- Ge₂Ni₃Zr (P6₃/mmc), hafnium substitutional on zirconium, substituted fraction x = 1/6: OFR2 DOS within ~0.4 eV of EF 0.630 states/eV per atom
- CdSb₂SnSr (Cmc2₁): r2SCAN meta-GGA cell volume per atom 31.2 Å³/atom
- Ca3Ta3WN7Cl (Cm), close pair: r2SCAN meta-GGA (remark: doubtful: the cells may differ in a second way, such as a distortion that only some of them made, so their differences needn't come from the stated change) binding energy Eb of the defect pair (negative for attraction) -3.792 eV
- GeSSe (Pmm2), sheet, 1 layer: optB88-vdW heat of formation -0.20 eV per atom
- ordered Mg₀.₁₂₅Cd₀.₈₇₅Te (I-42m): r2SCAN meta-GGA lattice parameter a 6.549 Å, cell length c 26.16 Å
- AuInSc (P-62m): r2SCAN meta-GGA heat of formation -0.76 eV per atom
- InSn2Se4 (I-42d): vdW-DF2 DOS within ~0.4 eV of EF 0.295 states/eV per atom
- W5As4 (I4/m): PET-MAD-S 1.6 (machine-learned potential) (remark: without LO-TO splitting) highest optical phonon frequency at Γ 301 cm-1